MgLaCuP2 (P3m1), -2.4% biaxial strain in the (11-20) plane / DFT-PBEsol / computed band gap 0.45 eV
RuNi3Si8 (Pm-3m) / DFT-PBEsol / volume 13.4 Å³ per atom
SnZrI6 (R-3) / DFT (LDA) / volume 35.7 Å³ per atom
Zr3SeS2 (R32) / DFT-HSE06 / volume 18.3 Å³ per atom
ScIrGa2 (Cmcm), -1.5% uniaxial strain along [010] / vdW-DF2 (remark: doubtful: it relaxed to a cell whose proportions differ from the given one's by over 8%) / volume 18.5 Å³ per atom
PtTe (R-3m) / r2SCAN+D3(BJ) / density of states within about 0.2 eV of the Fermi level 0.442 states/eV per atom / mean Fermi velocity 8.295 10⁵ m/s
SrAg4In (F-43m), on the lattice of SrPt4In / DFT-r2SCAN / computed band gap 0.00 eV
Ti2WMoS2Se6 (Pmm2), +2% biaxial strain in the (010) plane, other dimensions held / r2SCAN+D3(BJ) / density of states within about 0.4 eV of the Fermi level 0.507 states/eV per atom / energy relative to the unstrained cell 10.39 meV/atom / mean in-plane stress, positive in tension 3.877 GPa